DFT results

Task: estimate the DFT-PBEsol result for AlMg<sub>2</sub>NaS<sub>4</sub> (space group I-42m).
Answer: directionally averaged long-wavelength refractive index 2.031 and signed birefringence (n<sub>ε</sub> − n<sub>ω</sub>) 0.019